Within PET-OMat-S (machine-learned potential), AgAuSc (space group P4/nmm) is found to have a lowest zone-center optical phonon frequency (negative if imaginary) of 69.04 cm⁻¹.
Within r²SCAN+rVV10, 1T-TaS2 (space group P-3m1) is found to have a DOS within ~0.4 eV of EF of 0.453 states/eV per atom.
Within hybrid DFT (HSE06), FePd2Cu (space group I4/mmm) is found to have a calculated energy gap of 0.00 eV.
Cd(Ag) in BiAgCa (space group Cmc21) (1 in every 8 substituted) was studied in PET-OMAD-S (machine-learned potential), where its substitutional energy equals 0.27 eV.
Within hybrid DFT (HSE06), the TiWNb2O8 (100) surface (space group Cmmm) (thickness t = 10.2 Å) is found to have a calculated energy gap of 0.00 eV.
Al substituting for Pd (4-fold site) in hexagonal Pd2Ge (space group P-62m) (5.56% Al) was studied in r²SCAN+SOC, where its DOS within ~0.4 eV of EF equals 0.209 states/eV per atom.
Within DFT (r2SCAN), Vac(Ir)^{×} (site 2 of 2) in IrBa (space group P63/mmc) (supercell size: 32 atoms) is found to have a mean outward relaxation of the nearest neighbours around the defect of 0.192 Å and a max. displacement of host atoms of 0.192 Å.
Within DFT (PBEsol), Ag7Pt3 (space group Pmm2) is found to have a DOS within ~0.2 eV of EF of 0.509 states/eV per atom, a polycrystalline shear modulus in the Voigt-Reuss-Hill approximation of 45.80 GPa, an E_VRH of 125.3 GPa, a polycrystalline Poisson's ratio ν (Hill average) of 0.368, a vL (polycrystal) of 3.978 km/s and a transverse wave speed cT in a polycrystalline solid of 1.816 km/s.